Calculated properties

Sc₆As₅Se (C2/m); r2SCAN; formation energy from the elements: -1.7 eV/atom
FeHfGe₂ (P4/nmm); r2SCAN; formation energy from the elements: -0.4 eV/atom
HfNi2Pt (Cmcm); r2SCAN; formation energy from the elements: -0.7 eV/atom
Sn₃Pu (Pm3̄m); r2SCAN; formation energy from the elements: -0.4 eV/atom
C₇H₉CuIN (C2/c); r2SCAN+rVV10; formation energy from the elements: -0.1 eV/atom
Al₂MnTi (P4/mmm); r2SCAN; formation energy from the elements: -0.4 eV/atom
PuMgLi₂O₄ (I4̄m2); r2SCAN; formation energy from the elements: -2.7 eV/atom
Sn₅In₆Ba₃ (Pmmn); r2SCAN; formation energy from the elements: -0.4 eV/atom
ZnHgGeS₄ (I4̄); r2SCAN; formation energy from the elements: -0.5 eV/atom
PtPd₂Te₆ (C2/m); r2SCAN+rVV10; formation energy from the elements: -0.3 eV/atom
Al₂₄MnCr (C2/m); r2SCAN; formation energy from the elements: -0.1 eV/atom
caesium tetraiodoferrate(III) (Ccce); r2SCAN+U+rVV10; formation energy from the elements: -0.8 eV/atom
ZnAgCa₃ (P2₁/m); r2SCAN; formation energy from the elements: -0.2 eV/atom
Co₃FeMo₂ (P6₃/mmc); r2SCAN; formation energy from the elements: 0.1 eV/atom
Ag₃Fr₃As₂ (R3̄m); r2SCAN+rVV10; formation energy from the elements: -0.4 eV/atom
In₅Y₄Ca (P4/mmm); r2SCAN; formation energy from the elements: -0.6 eV/atom
PuK₂Cl₆ (P1̄); r2SCAN+rVV10; formation energy from the elements: -2.3 eV/atom
SrPt4Si4 (I4/m); r2SCAN; formation energy from the elements: -0.9 eV/atom
PaNiRbS₃ (Cmcm); r2SCAN; formation energy from the elements: -1.6 eV/atom
Ir₅MnNb₂ (Amm2); r2SCAN; formation energy from the elements: -0.6 eV/atom
LaRu2Al10 (Cmcm); r2SCAN; formation energy from the elements: -0.6 eV/atom
C₂₂H₁₄N₈O₁₄ (P1̄); r2SCAN+rVV10; formation energy from the elements: -0.1 eV/atom
Zn₁₆PdZr₂ (R3m); r2SCAN; formation energy from the elements: -0.2 eV/atom
ScSeO₃Br (Pnma); r2SCAN; formation energy from the elements: -2.0 eV/atom